DFT results

Within HSE06 hybrid DFT, Ta8Mo in I4/mmm is found to have an electronic DOS in a window of about ±0.4 eV centered on the Fermi energy of 1.057 states/eV per atom.

Within r2SCAN meta-GGA, a neutral Pd-on-Bi antisite in TaPd6Bi in P4/mmm, no. 123 (simulation box of 32 atoms) is found to have an electronic DOS in a window of about ±0.4 eV centered on the Fermi energy of 0.437 states/eV per atom.

Within OFR2, a neutral vacant In site (site 2 of 2) in Pd12In3Sb in P4/mmm, no. 123 (32-atom cell, chemical potentials of the pure elements) (remark: doubtful: it includes the strain energy of another functional's geometry) is found to have a formation energy of 3.59 eV.

SrRuRhSi2 in I-4m2, no. 119 was studied in PET-MAD-S 1.6 (machine-learned potential), where its modulus of rigidity (Hill average) equals 62.54 GPa, its modulus of elasticity (Hill average) equals 148.0 GPa, its C11 equals 204.3 GPa, its C12 equals 70.14 GPa, its C13 equals 46.21 GPa and its C33 equals 71.89 GPa.